r2SCAN+rVV10 run on Hf3Cd2B4 in P-3m1, No. 164 finished: total solar absorptance of a smooth, flat surface = 40 %, LSPR quality factor −ε′/ε″ (λ = 1064 nm) = 0.16, R at 1064 nm = 66 %, light transmittance τv of a layer of thickness 10 nm under daylight illumination = 21 %, 1064 nm reflectivity contrast between light polarizations = 15 points
r²SCAN run on AcNi2As2 in I4/mmm, No. 139 finished: total solar absorptance of a smooth, flat surface = 46 %, LSPR quality factor −ε′/ε″ (λ = 633 nm) = 0.00, R at 633 nm = 47 %, light transmittance τv of a layer of thickness 10 nm under daylight illumination = 44 %, 633 nm reflectivity contrast between light polarizations = 7 points, ωp,mid/ωp,max (principal values) = 0.94
r²SCAN run on Mo2In7C in P-3m1, No. 164 finished: total solar absorptance of a smooth, flat surface = 19 %, LSPR quality factor −ε′/ε″ (λ = 633 nm) = 1.18, R at 633 nm = 83 %, light transmittance τv of a layer of thickness 10 nm under daylight illumination = 13 %, 633 nm reflectivity contrast between light polarizations = 7 points, ⟨ε2^inter⟩ (λ = 800–2500 nm) = 103.4
r²SCAN run on ordered Zr0.5Ti0.5N in R-3m, No. 166 finished: total solar absorptance of a smooth, flat surface = 20 %, LSPR quality factor −ε′/ε″ (λ = 633 nm) = 3.84, R at 633 nm = 87 %, 633 nm reflectivity contrast between light polarizations = 2 points, ωp,mid/ωp,max (principal values) = 0.97
r²SCAN run on Sc2SnP in R-3m, No. 166 finished: total solar absorptance of a smooth, flat surface = 47 %, LSPR quality factor −ε′/ε″ (λ = 633 nm) = 0.00, R at 633 nm = 50 %, light transmittance τv of a layer of thickness 10 nm under daylight illumination = 31 %, 633 nm reflectivity contrast between light polarizations = 15 points, ωp,mid/ωp,max (principal values) = 1
r²SCAN run on LiGe in P4/mmm finished: total solar absorptance of a smooth, flat surface = 16 %, LSPR quality factor −ε′/ε″ (λ = 633 nm) = 2.09, R at 633 nm = 87 %, light transmittance τv of a layer of thickness 10 nm under daylight illumination = 26 %, 633 nm reflectivity contrast between light polarizations = 0 points, ωp,mid/ωp,max (principal values) = 1
r²SCAN run on MoPtSi in Pnma, No. 62 finished: total solar absorptance of a smooth, flat surface = 46 %, LSPR quality factor −ε′/ε″ (λ = 633 nm) = 0.00, R at 633 nm = 55 %, light transmittance τv of a layer of thickness 10 nm under daylight illumination = 19 %
r²SCAN run on SrAuSn3 in I4mm finished: total solar absorptance of a smooth, flat surface = 38 %, LSPR quality factor −ε′/ε″ (λ = 633 nm) = 0.00, R at 633 nm = 55 %, light transmittance τv of a layer of thickness 10 nm under daylight illumination = 19 %, 633 nm reflectivity contrast between light polarizations = 4 points, redness minus yellowness (a* − b*) = 3
r2SCAN+rVV10 run on Hf2SnC MAX phase in P6_3/mmc, No. 194 finished: total solar absorptance of a smooth, flat surface = 46 %, LSPR quality factor −ε′/ε″ (λ = 633 nm) = 0.00, R at 633 nm = 47 %, light transmittance τv of a layer of thickness 10 nm under daylight illumination = 28 %, 633 nm reflectivity contrast between light polarizations = 12 points, ωp,mid/ωp,max (principal values) = 1
r²SCAN run on V3CAs in Cmcm, No. 63 finished: total solar absorptance of a smooth, flat surface = 41 %, LSPR quality factor −ε′/ε″ (λ = 532 nm) = 0.18, R at 532 nm = 55 %, light transmittance τv of a layer of thickness 10 nm under daylight illumination = 22 %, 532 nm reflectivity contrast between light polarizations = 7 points, ωp,mid/ωp,max (principal values) = 0.97
r²SCAN run on Zr5ZnSb3 in P6_3/mcm, No. 193 finished: total solar absorptance of a smooth, flat surface = 45 %, LSPR quality factor −ε′/ε″ (λ = 300 nm) = 0.00, R at 300 nm = 42 %, light transmittance τv of a layer of thickness 10 nm under daylight illumination = 26 %, 300 nm reflectivity contrast between light polarizations = 6 points, ωp,mid/ωp,max (principal values) = 0.85
r²SCAN run on ThB6 in Pm-3m finished: total solar absorptance of a smooth, flat surface = 42 %, LSPR quality factor −ε′/ε″ (λ = 555 nm) = 0.00, R at 555 nm = 27 %, light transmittance τv of a layer of thickness 10 nm under daylight illumination = 59 %, 555 nm reflectivity contrast between light polarizations = 0 points, ωp,mid/ωp,max (principal values) = 1
r2SCAN+rVV10 run on ThSi2-type BaGe2 finished: total solar absorptance of a smooth, flat surface = 50 %, LSPR quality factor −ε′/ε″ (λ = 1064 nm) = 0.00, R at 1064 nm = 61 %, light transmittance τv of a layer of thickness 10 nm under daylight illumination = 45 %, 1064 nm reflectivity contrast between light polarizations = 10 points
r²SCAN run on Pt5ZnAs in P4/mmm, No. 123 finished: total solar absorptance of a smooth, flat surface = 35 %, LSPR quality factor −ε′/ε″ (λ = 633 nm) = 0.24, R at 633 nm = 68 %, light transmittance τv of a layer of thickness 10 nm under daylight illumination = 13 %
r2SCAN+rVV10 run on BaHf2Se4 in C2/m, No. 12 finished: total solar absorptance of a smooth, flat surface = 62 %, LSPR quality factor −ε′/ε″ (λ = 633 nm) = 0.00, R at 633 nm = 17 %, daylight transmission through a film of thickness 10 nm = 66 %
r²SCAN run on LiPt8Ga16 in Fm-3m, No. 225 finished: total solar absorptance of a smooth, flat surface = 23 %, LSPR quality factor −ε′/ε″ (λ = 633 nm) = 2.31, R at 633 nm = 82 %, light transmittance τv of a layer of thickness 10 nm under daylight illumination = 51 %, 633 nm reflectivity contrast between light polarizations = 0 points, ωp,mid/ωp,max (principal values) = 1
r²SCAN run on SrMg8Pt in P4/m, No. 83 finished: total solar absorptance of a smooth, flat surface = 22 %, LSPR quality factor −ε′/ε″ (λ = 633 nm) = 1.52, R at 633 nm = 77 %, light transmittance τv of a layer of thickness 10 nm under daylight illumination = 35 %
r²SCAN run on Na6Li2Hg in P4mm, No. 99 finished: total solar absorptance of a smooth, flat surface = 9 %, LSPR quality factor −ε′/ε″ (λ = 555 nm) = 5.04, R at 555 nm = 89 %, light transmittance τv of a layer of thickness 10 nm under daylight illumination = 69 %, 555 nm reflectivity contrast between light polarizations = 3 points, ωp,mid/ωp,max (principal values) = 0.96
r²SCAN run on YSbTe in P4/nmm, No. 129 finished: total solar absorptance of a smooth, flat surface = 51 %, LSPR quality factor −ε′/ε″ (λ = 633 nm) = 0.00, R at 633 nm = 37 %, light transmittance τv of a layer of thickness 10 nm under daylight illumination = 50 %
r2SCAN+rVV10 run on Lu5PtTe4 in I4/m, No. 87 finished: total solar absorptance of a smooth, flat surface = 63 %
r²SCAN run on CaYGa2Si2 in P-6m2 finished: total solar absorptance of a smooth, flat surface = 49 %, LSPR quality factor −ε′/ε″ (λ = 555 nm) = 0.00, R at 555 nm = 48 %, light transmittance τv of a layer of thickness 10 nm under daylight illumination = 27 %, 555 nm reflectivity contrast between light polarizations = 5 points, ωp,mid/ωp,max (principal values) = 1
r²SCAN run on Mg6Pd in I4/mmm, No. 139 finished: total solar absorptance of a smooth, flat surface = 13 %, LSPR quality factor −ε′/ε″ (λ = 532 nm) = 3.44, R at 532 nm = 88 %, light transmittance τv of a layer of thickness 10 nm under daylight illumination = 29 %
r²SCAN run on MgNiPb in Pnma, No. 62 finished: total solar absorptance of a smooth, flat surface = 41 %, LSPR quality factor −ε′/ε″ (λ = 633 nm) = 0.19, R at 633 nm = 49 %, light transmittance τv of a layer of thickness 10 nm under daylight illumination = 36 %, 633 nm reflectivity contrast between light polarizations = 1 points, redness minus yellowness (a* − b*) = 10
r²SCAN run on SrBi3 in Pm-3m finished: total solar absorptance of a smooth, flat surface = 23 %, LSPR quality factor −ε′/ε″ (λ = 633 nm) = 1.30, R at 633 nm = 78 %, light transmittance τv of a layer of thickness 10 nm under daylight illumination = 24 %